We ran r²SCAN+rVV10 on a Pt substitutional on Rh in a sheet of AlRhCl6 (substitution level 1/4) (remark: doubtful: it includes the strain energy of another functional's geometry) and found that its substitutional energy is 1.5 eV.
We ran DFT-HSE06 on CdAs2(001) surface in P41212 (15.4 Å thick layer) and found that its EA is 3.1 eV.
We ran HSE06+D3(BJ) on Cl substituting for S (site 1 of 8) in Hf2ZrNbS8 in P3m1 (1 in 32) (remark: doubtful: it includes the strain energy of another functional's geometry) and found that its substitutional energy is 0.2 eV.
We ran DFT-HSE06 on a neutral I vacancy (next to 2 Ga, 3 K and 1 Na) in GaNaK2I4 in P2/m (cell size N_atoms = 32) and found that its theoretical largest Eg near the Fermi energy is 2.143 eV, its theoretical electronic gap between occupied and empty levels is 1.172 eV, its net spin magnetisation per cell is 1 μ_B and its maximum spin magnetic moment on a single atom is 0.227 μ_B.
When a C substitutional on Ge in ordered Sn0.125Ge0.125Si0.75 in Pmm2 (substitution level 1/4) is calculated with DFT-r2SCAN, the unit cell dimension a is 3.904 Å, the b is 3.910 Å, the cell length c is 11.09 Å, the ⟨dNN⟩ (dopant site, 4-fold coordination) is 2.030 Å and the change in cell volume per atom is -4.004 %.
We ran DFT-PBEsol on TlRbS(110) surface in C2/m (4.2 Å thick layer) and found that its EA is 2.1 eV.
When Pd3Pt4Ir(100) surface in I4/mmm (9.7 Å thick layer) is calculated with r²SCAN+SOC (remark: doubtful), the DOS near EF (about ±0.2 eV) is 1.458 states/eV per atom.
When Hf2Zr7TiZn10 in I4mm is calculated with DFT-PBEsol, the DOS near EF (about ±0.4 eV) is 0.534 states/eV per atom, the Hill-averaged shear modulus GH is 51.82 GPa, the E_Hill is 136.0 GPa, the formation energy referenced to the P4/mmm phases of HfZr4Zn5 and HfTi4Zn5 is 4.854 meV per atom, the Hill-averaged Poisson ratio is 0.312 and the longitudinal acoustic velocity (polycrystalline average) is 4.849 km/s.
We ran HISS on BiIn3Te4(100) surface in I4/mmm (9.4 Å thick layer) and found that its theoretical VBM–CBM gap is 0.0 eV.
When VHfO4(100) surface in C2/m (6.0 Å thick layer) is calculated with TASK, the net spin moment is 0.2 μB per atom.
We ran DFT-HSE06 on a B substitutional on C (site 1 of 2) in La2NaC3O9F in P-6m2 (substitution level 1/9) and found that its unit cell dimension a is 5.107 Å, its cell length c is 8.707 Å, its ⟨dNN⟩ (dopant site, 3-fold coordination) is 1.354 Å and its change in cell volume per atom is 0.645 %.
When a neutral C vacancy in WNb2CN2 in P-6m2 (cell size N_atoms = 24) is calculated with DFT-HSE06, the DOS near EF (about ±0.4 eV) is 0.269 states/eV per atom.
We ran HLE16 on AuTlI6(100) surface in C2/m (21.6 Å thick layer) and found that its ionisation energy is 7.3 eV.
We ran LAK on a neutral Ba vacancy (next to 4 H) in Ba8Sb4OH2 in I4/mmm (30-atom simulation cell, with respect to the elemental phases) (remark: doubtful: it includes the strain energy of another functional's geometry) and found that its E_f is 3.4 eV.
We ran optPBE-vdW on AuSrAs(11-20) surface in P-6m2 (8.9 Å thick layer) and found that its EA is 3.7 eV.
We ran WC on TlNaO2 in I41/amd (remark: doubtful: it includes the strain energy of another functional's geometry) and found that its heat of formation is -1.1 eV per atom.
We ran DFT-PBEsol on the (10-10) surface of RhB in P63/mmc (8.7 Å film) and found that its workfunction is 4.4 eV.
We ran SG4 on the (11-20) surface of KCd2Zn2As3 in R-3m (6.3 Å film) and found that its ionisation energy is 4.2 eV.
When a neutral As-on-In antisite (site 1 of 2) in InGa2N2As in P3m1 (48-atom cell) is calculated with DFT-PBEsol (remark: doubtful), the net spin magnetisation per cell is 0.247 μ_B and the maximum spin magnetic moment on a single atom is 0.011 μ_B.
When a Pb substitutional on Sn in CuSbSnS4 in Imma (substitution level 1/4) is calculated with rVV10, the DOS near EF (about ±0.4 eV) is 0.332 states/eV per atom.
We ran HSE12s on a (110) surface slab of AlGaPtSc (thickness t ≈ 12 Å (ordered-cell indices), Lu substitution at the outermost Sc sites) and found that its DOS near EF (about ±0.2 eV) is 0.386 states/eV per atom.
When OsAcRb2O6 in Fm-3m is calculated with DFT-PBEsol, the lowest optical phonon frequency at Γ (imaginary shown as negative) is 87.34 cm^-1.
We ran DFT-HSE06 on the (110) surface of IrCoCuAl in F-43m (6.2 Å film) (remark: doubtful: it includes the strain energy of another functional's geometry) and found that its surface energy σ is 1.8 J m⁻².
When a neutral Pd vacancy (site 2 of 4) in In2AuPd9 in P4/mmm (24-atom simulation cell, with respect to the elemental phases) is calculated with DFT-PBEsol, the E_f is 1.2 eV.